HfZr2N3(0 1 0) slab (C2/m, no. 12), 9.6 Å film by optB88-vdW => theoretical bandgap 0.0 eV